Calculated properties

Task: estimate the PBEsol on rescaled r²SCAN geometries result for one I atom captured by the Rh monovacancy in cubic RhAl (rhodium aluminide) (space group No. 221) (8 Al and 6 Rh around the iodine atom) (remark: not checked against measurements; the small cell strains the interstitial, raising its energy).
Answer: binding energy of interstitial iodine to the vacancy excluding ZPE (positive for attraction) 6.41 eV and energy released when the vacancy captures an interstitial I atom (positive if exothermic, with r²SCAN zero-point correction) 6.42 eV

Q: What does PBEsol on rescaled r²SCAN geometries give for one I atom captured by the Si monovacancy in cubic CoSi (cobalt monosilicide) (space group No. 198) (7 Co and 6 Si around the iodine atom) (remark: not checked against measurements; the small cell strains the interstitial, raising its energy)?
A: The binding energy of interstitial iodine to the vacancy excluding ZPE (positive for attraction) is 8.63 eV and the energy released when the vacancy captures an interstitial I atom (positive if exothermic, with r²SCAN zero-point correction) is 8.62 eV.